Simulation summary

1. RhCl(PF3) on Si-terminated MnP-type RhSi(011), axes b < a < c: RPBE//rev-vdW-DF2 (remark: the same calculation in rev-vdW-DF2 missed its lab check) E_f [Rh(s)/HCl(g)/HF(g)/PH3(g)/H2(g) references] -2.55 eV
2. self-trapped holes (peroxide, charge state +2) in amorphous In-Zn-O (In:Zn = 1:2), within a few Å of an O site at E_V, initial d(O–Zn) = 1.87, 1.90, 1.92 Å: HISS (remark: a learned potential made the glass; not checked against measurements, and a related check on crystals missed; one site in one model) (0/2+) thermodynamic transition level below the conduction band edge 1.65 eV, (0/2+) thermodynamic transition level above the valence band edge 1.30 eV